reaction Ir(acac)(CO)2* → Ir(CO)2* + acac* on Ir(111) precovered with 7.4 Si per nm², 1.61 nm² cell, acac: acetylacetonate
functional: rev-vdW-DF2
Ir-O distance in the transition state (breaking bond): 3.66 Å
magnitude of the transition state's imaginary frequency (rigid slab): 32 cm-1
net Bader charge on the adsorbate in the transition state: -1.04 e
zero-point correction to the forward barrier: -0.05 eV